Calculated properties

With RPBE//rev-vdW-DF2, we obtain for Zn(C2H5)2* → Zn(C2H5)* + C2H5* on Ru(0001) precovered with 15.7 Zn atoms/nm² (1.02 nm² cell) (remark: the reactant is unbound in this method, so this means little) an activation energy from the adsorbed reactant of 0.28 eV.